Computed values

* alpha-Al$_2$O$_3$ [R$\bar{3}$c, rhombohedral], Al-site Hg ($\mathrm{Hg_{Al}}$), ground-state structure at each charge state q: DD-r2SCAN (remark: not checked against measurements) relaxation volume (charge +1, Fermi level at the valence band top) 11.4 Å³, relaxation volume (charge +1, Fermi level at the conduction band bottom) 19.4 Å³
* bare tungsten(110), reaction Hf(MeCp)2Me2 → C14H19Hf* + H* (by C-H scission; Hf(MeCp)2Me2 = dimethylbis(methylcyclopentadienyl)hafnium) at a full inhibitor layer of aniline (bound by aniline → C6H6N* + ½ H2; 2.0 per nm²), less one molecule per cell,, slab cell with a surface area of 1.48 nm²: r2SCAN+rVV10 (remark: not checked against measurements) reaction energy (from the separated reactants to the adsorbed products) -2.49 eV
* Al(111) + 8.2 F nm⁻² (terrace), etch step *AlF2 + *F → AlF3(g) (the Al is an adatom, and takes F from the terrace), A = 1.10 nm² per surface cell: r2SCAN+rVV10 (remark: other bonds change too; the saddle may be that of another motion) zero-point correction to the activation barrier (from the start of the path) 0.00 eV
* beta-Ga$_2$O$_3$, Ga-site Cu ($\mathrm{Cu_{Ga}}$), charge +1, spin 3/2, on the Ga site with 6 O at a mean 2.00 Å, about Cs symmetry, nucleus: O with 3 Ga at 1.89 to 2.04 Å, 3.24 Å from the atom with the most spin: HSE isotropic ¹⁷O hyperfine coupling a -21.2 MHz, axial ¹⁷O hyperfine coupling b (A∥ = a + 2b) -19.4 MHz, quadrupole coupling eQVzz/h of ¹⁷O -1.76 MHz, field-gradient asymmetry η 0.26, net spin on the atom (in its Voronoi cell) 0.347 electrons, net s spin on the atom (in its PAW sphere) 0.010 electrons
* hexagonal GaN, H–N complex ($\mathrm{H_{i}}$–$\mathrm{N_{i}}$), charge 0, atom: N with 1 H at 1.03 Å, 1 N at 1.44 Å and 2 Ga at 1.91 Å, part of the defect: r2SCAN ΔSCF (remark: such values missed their lab check) core-level N 1s binding-energy shift (relative to the perfect crystal) 1.66 eV, initial-state part of the N 1s shift (relative to the perfect crystal) 0.96 eV, final-state (screening) part of the N 1s shift (relative to the perfect crystal) 0.70 eV
* bare molybdenum(110), reaction Ru(EtCp)2 → Ru(EtCp)* + EtCp* (Ru(EtCp)2 = bis(ethylcyclopentadienyl)ruthenium), cell footprint 1.12 nm², gas pressure set to 10 Pa: transition-state theory on rev-vdW-DF2//r2SCAN+rVV10 (remark: this method missed its lab check on sticking probabilities; a higher saddle may lie on the way; crowded by its periodic images; the adsorbed molecule has a nearly broken bond; with estimated vibrations) log10 of the net rate per site in s⁻¹, ignoring competing reactions (150 °C) 3.2, log10 of the net rate per site in s⁻¹, ignoring competing reactions (250 °C) 4.1, log10 of the net rate per site in s⁻¹, ignoring competing reactions (350 °C) 4.1, log10 of the net rate per site in s⁻¹, ignoring competing reactions (450 °C) 4.1
* Bi single atom + V_S(top) in free-standing 1T-SnS$_2$ monolayer, relaxed adsorption geometry, approach from above, periodic sheet of 47 atoms: r2SCAN+rVV10 highest filled level relative to the vacuum (on the atom's side) -5.99 eV, lowest empty level relative to the vacuum (on the atom's side) -5.34 eV
* Si$_{28}$B$_6$P$_4$O$_{75}$ model of BPSG with three B and two P for every 14 Si, reaction Si-O + H2 → Si-H + H-O of one molecule with one Si-O bond, single site chosen for a low-energy product: bond length 1.62 Å, Si under attack bound to 4 O, departing O bound to 1 B and 1 Si with a bond angle of 121°: r2SCAN+rVV10 (remark: barely checked against measurements; the glass is a bond-switching model; other bonds change too; probably about 0.2 eV too low, to judge by coupled cluster on molecules) activation barrier (from the molecule's lowest state beside the bond) 2.22 eV
* β-Si$_3$N$_4$(0001) surface with 6.0 NH$_2$ and 6.0 NH groups per nm², Si atom (in ClH3NSi; bonded to H, N and Cl, and to N of the surface) of the adsorbed product of the step N-SiHCl2* + NH3 → N-SiHCl(NH2)* + HCl (earlier: SiHCl3 binds at N-H and loses Cl as HCl), at a coverage of 0.67/nm²: r2SCAN ΔSCF on r2SCAN+rVV10 geometries (remark: not checked against measurements; the product may have lower forms) core-level Si 2p3/2 binding-energy shift (relative to Si bonded to H and 3 Cl in gaseous SiHCl3) -3.44 eV, initial-state part of the Si 2p3/2 shift (relative to Si bonded to H and 3 Cl in gaseous SiHCl3) -2.50 eV, final-state (screening) part of the Si 2p3/2 shift (relative to Si bonded to H and 3 Cl in gaseous SiHCl3) -0.94 eV
* F⁻ formation from gaseous GeOF$_2$ by electron-induced ion-pair dissociation, leaving GeOF⁺: B2GP-PLYP-D3(BJ)//ωB97X-D3(BJ) (remark: not checked against measurements) thermochemical threshold energy at 0 K 11.36 eV
* the gas-phase reaction TiF4 + SiH4 → TiHF3 + SiH3F: transition-state theory on CCSD(T)//PBE0-D3(BJ) (remark: not checked against measurements) log10 of the rate per molecule in s⁻¹ under 100 Pa of the co-reactant (200 °C) -8.2, log10 of the rate per molecule in s⁻¹ under 100 Pa of the co-reactant (300 °C) -6.1, log10 of the rate per molecule in s⁻¹ under 100 Pa of the co-reactant (400 °C) -4.7
* SiH$_3$CH$_2$CHCH$_2$ on Ni/Si-terminated NiSi(111): detailed balance with unit sticking on rev-vdW-DF2 (remark: this method missed its lab check on binding energies; some starts fell apart, so it may be short-lived) log10 of the desorption rate constant in s⁻¹ (200 °C) 0.7, log10 of the desorption rate constant in s⁻¹ (300 °C) 3.8, log10 of the desorption rate constant in s⁻¹ (400 °C) 6.0
* aqueous [LaF$_4$(H$_2$O)$_3$]⁻ ion, distorted pentagonal bipyramidal, singlet: B3LYP-D4/C-PCM with no outer waters O-H bond length of the most positive H 0.970 Å, zero-point energy 199.1 kJ/mol, coordination number of La 7
* gaseous Ga(OMe)2, name: dimethoxogallium: r2SCAN-D4//ωB97X-D3(BJ) (remark: not checked against measurements) vertical ionization energy 8.23 eV, adiabatic ionization energy 7.52 eV, vertical electron affinity 1.48 eV, adiabatic electron affinity 2.08 eV, anion vertical detachment energy 2.51 eV
* the aqueous cleavage of the Si-N bond of Si(NH2)2(OH)-NHSiH3 (a cluster model of silicon nitride) by F⁻, 3 further explicit waters, etchant at 1 mol/L, associative path: ωB97M-V/SMD//B3LYP-D4 (remark: this method missed its lab check) Gibbs energy of the reactant complex relative to the separated reactants (25 °C) 28.4 kJ/mol, Gibbs energy of the first transition state relative to the separated reactants (Si-F forms, 25 °C) 49.3 kJ/mol, Gibbs energy of the first intermediate relative to the separated reactants (adduct, 25 °C) 36.9 kJ/mol, Gibbs energy of the second transition state relative to the separated reactants (H transfer, 25 °C) 71.6 kJ/mol, Gibbs energy of the second intermediate relative to the separated reactants (adduct, 25 °C) 63.3 kJ/mol, Gibbs energy of the third transition state relative to the separated reactants (Si-N breaks and H transfer, 25 °C) 67.6 kJ/mol
* the reactant complex of the gas-phase abstraction Ru(EtCp)2 + OH → Ru(cyclo[C(CH2CH2)CHCHCHCH])(EtCp) + H2O, doublet: ωB97X-D3(BJ) C-H distance (bond that the reaction breaks) 1.10 Å, C-H Mayer bond order (bond that the reaction breaks) 0.96, O-H distance (bond that the reaction forms) 2.70 Å, O-H Mayer bond order (bond that the reaction forms) 0.00